DFT results

Calculations on MnV(PO4)2 (P1) with r2SCAN+U yield a Bader partial charge averaged over Mn sites of 1.75 e, a Bader partial charge averaged over V sites of 2.24 e, a Bader partial charge averaged over P sites of 3.90 e and a Bader partial charge averaged over O sites of -1.48 e.
Calculations on Hf₂Ni₉As (No. 123) with DFT (r2SCAN) yield a Drude plasma energy ħΩ_p of 1.96 eV, an RMS Fermi velocity of 2.38 ×10⁵ m/s, a ρ0 × λ of 32.0 ×10⁻¹⁶ Ω m², an ωp,min of 1.06 eV, a maximum plasma energy ħω_p of 2.28 eV and a resistivity × MFP along the best axis of 23.6 ×10⁻¹⁶ Ω m².
Calculations on Mn₂(PO₄)(P₂O₇) (No. 2) with r2SCAN+U yield an average volume per atom of 11.9 Å3/atom.
With DFT (r2SCAN), we obtain for Hf₂ZrSb (No. 63) an ε2^inter(3 eV) of 13 and an ε2^inter(5 eV) of 9.8.
Calculations on La₂Cu₃AuAs₄ (No. 115) with DFT (r2SCAN) yield a heat of formation of -0.73 eV per atom.
With DFT (r2SCAN), we obtain for La₃RhGa (No. 12) a La 5d electron count per atom (filled states) of 2.2, an EF-referenced center of mass of the occupied La 5d partial DOS of -1.70 eV, a La 4f electron count per atom (filled states) of 0.2, an EF-referenced center of mass of the occupied La 4f partial DOS of -1.54 eV, a Rh 4d electron count per atom (filled states) of 8.3 and an EF-referenced center of mass of the occupied Rh 4d partial DOS of -2.77 eV.
Calculations on FrAmS₂ (No. 166) with hybrid DFT (HSE06) yield a calculated energy gap of 1.42 eV.
With DFT (r2SCAN), we obtain for RbGdF4 (P4/mmm) a total magnetic moment per atom of 1.17 μB/atom.
With DFT (r2SCAN), we obtain for CaIrAs (P213) an average atomic basin volume of calcium from Bader analysis of 14.4 Å3, an average atomic basin volume of iridium from Bader analysis of 28.6 Å3 and an average atomic basin volume of arsenic from Bader analysis of 21.9 Å3.
Calculations on Sb3SBr7 (Cm) with hybrid DFT (HSE06) yield a calculated minimum direct energy gap of 2.77 eV, a calculated SOC-corrected band gap of 2.41 eV and a calculated minimum direct band gap with spin-orbit coupling of 2.67 eV.
With hybrid DFT (HSE06), we obtain for RbGaAl₂Cl₈ (No. 148) a calculated minimum direct energy gap of 5.46 eV and a calculated SOC-corrected band gap of 5.43 eV.
Calculations on Pt₆GaSn (No. 121) with DFT (r2SCAN) yield a real permittivity ε′ at 633 nm of 14 and an ε″(633 nm) of 45.
With r2SCAN+U, we obtain for V(SO₄)F (No. 2) an effective density of states in the valence band at 300 K of 1e+20 cm⁻³, a valence-band separation Ev1 − Ev2 within the VBM spin channel of 0.09 eV and a depth of the opposite-spin valence-band top below the VBM of 1.77 eV.
Calculations on Co(C₂H₈N₂)(C₂O₄) (No. 2) with r2SCAN+rVV10 yield a hole effective mass at 4° from [1−11] of 19 m0 and a hole effective mass at 24° from [111] of 40 m0.
With r2SCAN+U, we obtain for La2CrO5 (Pnma) a Bader partial charge averaged over La sites of 2.17 e, a Bader partial charge averaged over Cr sites of 2.00 e and a Bader partial charge averaged over O sites of -1.27 e.
With r2SCAN+rVV10, we obtain for Cm₂SiAt₂ (No. 164) a Bader basin volume averaged over Cm sites of 22.6 Å3, an average atomic basin volume of silicon from Bader analysis of 32.4 Å3 and an average atomic basin volume of astatine from Bader analysis of 48.8 Å3.